Computed values

formula  symmetry  functional  remark  result
Pb2AlNbO6  Fm-3m  rSCAN  doubtful  electron effective mass 0.66 electron masses
Mn2CuSi  F-43m  PBEsol+SOC  doubtful  density of states within about 0.2 eV of the Fermi level 0.656 states/eV per atom; largest spin moment on one atom 2.387 μB; largest orbital moment on one atom, in size 0.011 μB